DFT (PBE) gives the (11-20) surface of AgBiS2 (space group R-3m) (4.1 Å film) an ionization potential of 5.2 eV.

r2SCAN meta-GGA predicts that the (110) facet of TiCoBi (space group F-43m) (8.4 Å thick) has an ionization potential of 4.3 eV.

DFT (PBEsol) predicts that the (010) facet of InGaS3 (space group Cm) (3.8 Å thick) has an ionization potential of 6.2 eV.

HSE06@PBE predicts that the (110) facet of zinc-blende Si0.5Ge0.5 (space group F-43m) (H-capped slab of thickness 3.9 Å) has an ionization potential of 5.4 eV.

r2SCAN meta-GGA predicts that the (110) surface of orthorhombic tridymite (SiO2) (space group C2221) (13.2 Å film) has an ionization potential of 6.8 eV. In the lab, SiO2 (amorphous) shows an ionisation energy of 9.4 eV.

r2SCAN meta-GGA gives the (010) facet of Ba3P4 (space group Fdd2) (18.3 Å thick) an ionization potential of 2.9 eV.

DFT (PBEsol) predicts that the (11-20) facet of ordered CdSe0.5Te0.5 (space group P3m1) (6.7 Å thick) has an ionization potential of 5.6 eV.

r2SCAN meta-GGA predicts that the (010) surface of PbZnO2 (space group P21/m) (16.5 Å film) (remark: doubtful: the cells may differ in a second way, such as a distortion that only some of them made, so their differences needn't come from the stated change) has an ionization potential of 5.0 eV.

DFT (PBE) gives the (010) facet of Si3GeSn2 (space group Cm) (H-capped slab of thickness 4.1 Å) an ionization potential of 5.0 eV.

rSCAN predicts that the (10-10) facet of wurtzite gallium monophosphide (13.3 Å thick) has an ionization potential of 5.5 eV. Experimentally, GaP (F-43m) has an ionisation energy of 5.86 eV.

HSE06@PBE predicts that a two-dimensional structure of Sn3S4Se2 (space group Cm) (2-layer) (remark: doubtful) has an ionization potential of 6.5 eV.

PBE0@PBE gives a two-dimensional structure of ordered GaTe0.5Se0.5 (space group R3m) (2-layer) (remark: doubtful) an ionization potential of 5.5 eV.

HSE06@PBE gives the (11-20) facet of ordered Sn0.5Ge0.5S0.5Se0.5 (space group R3m) (6.0 Å thick) an ionization potential of 4.6 eV.

DFT-LDA gives the (100) facet of YZnAsO (space group P4/nmm) (7.9 Å thick) an ionization potential of 3.7 eV.

r2SCAN meta-GGA predicts that the (010) facet of ordered In0.25Ga0.5Al0.25P (space group Cm) (7.8 Å thick) has an ionization potential of 5.8 eV.

r2SCAN+rVV10 predicts that a slab cut parallel to the (11-20) plane of magnesium selenide (thickness of about 8 Å, with substitution of the outermost Se by S) has an ionization potential of 6.6 eV.